Simulation summary

## GeTiSe3 (R-3, No. 148), 2D form, 2 monolayers
r2SCAN+rVV10 results
conduction band minimum below the vacuum level: 5.06 eV